Calculated properties

1. wurtzite ZnO doped with Hf (4.17% of cation sites), charge-compensated by cation vacancies (4.17% of cation sites), fully relaxed, single Zn44Hf2O48 SQS: r2SCAN meta-GGA (remark: not checked against measurements) static permittivity perpendicular to c (at fixed strain) 9.07, static permittivity along c (at fixed strain) 10.94
2. wurtzite AlN with Mg on 12.5% of the cation sites and Hf on 12.5% of the cation sites, with the dopants confined to every second basal plane, stress-free, Al36Mg6Hf6N48 cell: r²SCAN+rVV10 static permittivity perpendicular to c (at fixed strain) 8.75, static permittivity along c (at fixed strain) 10.38
3. w-Al0.75Sc0.25N:Y with Y at 16.7% of cation sites, (0001) film, ε_xx = ε_yy = +2%, single SQS cell (Al28Sc12Y8N48): DFT (PBEsol) (remark: not checked against measurements) static permittivity perpendicular to c (at fixed strain) 11.21, static permittivity along c (at fixed strain) 17.71
4. w-GaN:In with In at 33.3% of cation sites, (0001) film, ε_xx = ε_yy = -1%, single SQS cell (Ga32In16N48): DFT-LDA (remark: not checked against measurements) static permittivity perpendicular to c (at fixed strain) 10.72, static permittivity along c (at fixed strain) 11.96
5. w-Al0.67Sc0.33N:La with La at 8.33% of cation sites, (0001) film, ε_xx = ε_yy = +1%, single SQS cell (Al28Sc16La4N48): DFT-LDA (remark: not checked against measurements) static permittivity perpendicular to c (at fixed strain) 11.81, static permittivity along c (at fixed strain) 16.71
6. wurtzite ZnO with S on 2.08% of the anion sites, stress-free, Zn48O47S cell: DFT-LDA (remark: not checked against measurements) static permittivity perpendicular to c (at fixed strain) 9.45, static permittivity along c (at fixed strain) 10.21
7. wurtzite GaN with Sc on 33.3% of the cation sites, (0001) film at -1% biaxial strain, one quasi-random Ga32Sc16N48 cell: DFT-LDA (remark: not checked against measurements) static permittivity perpendicular to c (at fixed strain) 10.78, static permittivity along c (at fixed strain) 12.88
8. wurtzite-structure AlN, (0001) thin film under +2% biaxial strain: r2SCAN meta-GGA (remark: not checked against measurements) static permittivity perpendicular to c (at fixed strain) 8.14, static permittivity along c (at fixed strain) 9.54
9. wurtzite Zn0.67Mg0.33O with Sr on 4.17% of the cation sites, stress-free, one quasi-random Zn30Mg16Sr2O48 cell: r²SCAN+rVV10 (remark: not checked against measurements) static permittivity perpendicular to c (at fixed strain) 7.36, static permittivity along c (at fixed strain) 8.47
10. wz-AlN:Mg,W with 6.25% Mg and 2.08% W as percentages of all cation sites, fully relaxed, single Al44Mg3WN48 SQS: DFT-LDA static permittivity perpendicular to c (at fixed strain) 8.45, static permittivity along c (at fixed strain) 10.41
11. wurtzite AlN with Zr on 6.25% of the cation sites and compensating vacancies on 2.08% of the cation sites, (0001) film at +2% biaxial strain, one quasi-random Al44Zr3N48 cell: r²SCAN+rVV10 (remark: not checked against measurements) static permittivity perpendicular to c (at fixed strain) 8.69, static permittivity along c (at fixed strain) 12.12
12. wz-ZnO:Li,In with 4.17% Li and 4.17% In as percentages of all cation sites, fully relaxed, single Zn44Li2In2O48 SQS: DFT-LDA (remark: not checked against measurements) static permittivity perpendicular to c (at fixed strain) 9.56, static permittivity along c (at fixed strain) 10.40
13. wurtzite Zn0.67Mg0.33O doped with Ti (2.08% of cation sites), charge-compensated by cation vacancies (2.08% of cation sites), fully relaxed, single Zn30Mg16TiO48 SQS: r2SCAN meta-GGA (remark: not checked against measurements) static permittivity perpendicular to c (at fixed strain) 7.53, static permittivity along c (at fixed strain) 8.82
14. wz-AlN:Be,Zr with 16.7% Be and 16.7% Zr as percentages of all cation sites, fully relaxed, single Al32Be8Zr8N48 SQS: r²SCAN+rVV10 static permittivity perpendicular to c (at fixed strain) 10.86, static permittivity along c (at fixed strain) 15.61
15. wurtzite AlN with Ca on 16.7% of the cation sites and Si on 16.7% of the cation sites, (0001) film at +1% biaxial strain, one quasi-random Al32Ca8Si8N48 cell: r²SCAN+rVV10 (remark: not checked against measurements) static permittivity perpendicular to c (at fixed strain) 9.38, static permittivity along c (at fixed strain) 10.79
16. w-Al0.75Sc0.25N:La with La at 8.33% of cation sites, (0001) film, ε_xx = ε_yy = -2%, single SQS cell (Al32Sc12La4N48): r²SCAN+rVV10 (remark: not checked against measurements) static permittivity perpendicular to c (at fixed strain) 10.71, static permittivity along c (at fixed strain) 13.88
17. wurtzite Al0.75Sc0.25N doped with Si (6.25% of cation sites), charge-compensated by cation vacancies (2.08% of cation sites), (0001) film, ε_xx = ε_yy = -1%, single SQS cell (Al32Sc12Si3N48): r2SCAN meta-GGA (remark: not checked against measurements) static permittivity perpendicular to c (at fixed strain) 9.18, static permittivity along c (at fixed strain) 11.82
18. wurtzite Zn0.67Mg0.33O doped with Ce (2.08% of cation sites), charge-compensated by cation vacancies (2.08% of cation sites), fully relaxed, single Zn30Mg16CeO48 SQS: DFT (PBEsol) (remark: not checked against measurements) static permittivity perpendicular to c (at fixed strain) 9.10, static permittivity along c (at fixed strain) 9.77
19. wz-GaN:Zn,Ti with 12.5% Zn and 12.5% Ti as percentages of all cation sites, fully relaxed, single Ga36Zn6Ti6N48 SQS: HSE06 hybrid DFT (remark: not checked against measurements) static permittivity perpendicular to c (at fixed strain) 10.61, static permittivity along c (at fixed strain) 12.54
20. wz-ZnO:Li,Al with 4.17% Li and 4.17% Al as percentages of all cation sites, fully relaxed, single Zn44Li2Al2O48 SQS: r2SCAN meta-GGA (remark: not checked against measurements) static permittivity perpendicular to c (at fixed strain) 8.62, static permittivity along c (at fixed strain) 9.49
21. w-ZnO:Mg with Mg at 4.17% of cation sites, fully relaxed, single Zn46Mg2O48 SQS: DFT-LDA (remark: not checked against measurements) static permittivity perpendicular to c (at fixed strain) 9.08, static permittivity along c (at fixed strain) 9.84
22. w-AlN:Sc with Sc at 41.7% of cation sites, (0001) film, ε_xx = ε_yy = 0%, single SQS cell (Al28Sc20N48): DFT (PBEsol) (remark: not checked against measurements) static permittivity perpendicular to c (at fixed strain) 10.35, static permittivity along c (at fixed strain) 15.43
23. wz-GaN:Zn,Si with 12.5% Zn and 12.5% Si as percentages of all cation sites, fully relaxed, single Ga36Zn6Si6N48 SQS: HSE06 hybrid DFT (remark: not checked against measurements) static permittivity perpendicular to c (at fixed strain) 9.66, static permittivity along c (at fixed strain) 10.72
24. wurtzite AlN with Zn on 16.7% of the cation sites and Ti on 16.7% of the cation sites, (0001) film at +2% biaxial strain, one quasi-random Al32Zn8Ti8N48 cell: DFT-LDA (remark: not checked against measurements) static permittivity perpendicular to c (at fixed strain) 10.73, static permittivity along c (at fixed strain) 14.35